With r²SCAN + SOC, we obtain for Y3Mn2C6 (P63/m) an orbital moments (spins along c, Y) of -0.005 μB and an orbital moments (spins along a, Y) of -0.004 μB.

With r²SCAN+rVV10, we obtain for Zn2OsCl8 (P-1) a sizes of spin moments (with spin-orbit coupling, Os) of 1.09 μB.

Calculations on BaHgS2 (Pmc21) with HSE06 + SOC yield a undoped Seebeck coefficient with scattering by density of states (900 K) of -1078 μV/K.

With r²SCAN+U, we obtain for KEuHgBi (F-43m) a Curie Weiss temperature of -22 K.

With r2SCAN meta-GGA, we obtain for In7Sn5 (Pmm2) an energy above hull of 109 meV/atom.

Calculations on holes in Sb2O5 (C2/c) with HSE06 + SOC yield a Seebeck coefficient at 300 K (doping 1e+18 per cm³) of 697 μV/K, a Seebeck coefficient at 300 K (doping 1e+19 per cm³) of 499 μV/K, a Seebeck coefficient at 300 K (doping 1e+20 per cm³) of 306 μV/K and a Seebeck coefficient at 300 K (doping 1e+21 per cm³) of 148 μV/K.

Calculations on Cu3CoS4 (P-43m) with r²SCAN + SOC yield an orbital moments (spins along a, Co) of 0.056 μB and an orbital moments (spins along a, S) of 0.005 μB.

Calculations on Rb3CoF6 (P-1) with r²SCAN+U yield a field gradient Vzz (Co) of 23.1 ×10²¹ V/m² and a highest NQR line (Co) of 50.2 MHz.

Calculations on Ge7Si9 (Pm) with r²SCAN + SOC (remark: The undoped crystal's own electrons and holes change the coefficient by 10 μV/K or more up to 10¹⁸ per cm³ at 600 K and up to 10¹⁹ at 900 K, and the second set's often at heavier doping and lower temperature too. Those values hang on the gap, and on giving electrons and holes the same relaxation time. r2SCAN usually makes a gap too narrow. HSE06 gives these bands a gap of 0.95 eV) yield a undoped Seebeck coefficient (third, 900 K) of -48 μV/K.

With r2SCAN meta-GGA, we obtain for Mn4P6N12S (I-43m) (temperature: 600 K) a median speed (heat carriers) of 3.8 km/s.

With r²SCAN with HSE06 band edges, we obtain for Cl on O's site in BaTi4O9 (Pmmn) (site 4e at 0.25 0.6 0.94, in the growth that favours it most) (remark: further charges may be stable) a formation energy with Fermi level in mid gap of 0.59 eV.

Calculations on Ba6Rh5O15 (R32) with r²SCAN shifted to the HSE06 gap yield a refractive index at 589 nm of 2.14.

With r2SCAN meta-GGA, we obtain for YPS4 (I41/acd) an electron polaron mass of 3.2 m_e.

Calculations on Mn2Fe (I4/mmm) with r2SCAN meta-GGA (remark: elastically unstable) yield an elastic constant (C66) of -26.8 GPa.

Calculations on SiO2 (I-43m) (temperature: 300 K) with r2SCAN meta-GGA yield a lattice thermal conductivity in 100 nm grains of 2.6 W/(m K) and a heat capacity weighted anharmonic linewidth percent of frequency of 3.0.

Calculations on Ca2RuCu3Ge4 (P-4m2) with r2SCAN meta-GGA yield a bulk over shear modulus of 2.35.